Computed values

Formula & Space group & Theory & 11 component of the elastic stiffness tensor in Voigt notation [GPa] & 12 component of the elastic stiffness tensor in Voigt notation [GPa] & 13 component of the elastic stiffness tensor in Voigt notation [GPa] & 22 component of the elastic stiffness tensor in Voigt notation [GPa] & 23 component of the elastic stiffness tensor in Voigt notation [GPa] & 33 component of the elastic stiffness tensor in Voigt notation [GPa] \\
\hline
monoclinic CaLaY$_{2}$Bi$_{4}$ & P2/m, No. 10 & r2SCAN+rVV10 & 78.5 & 31.2 & 43.0 & 78.5 & 44.2 & 68.1 \\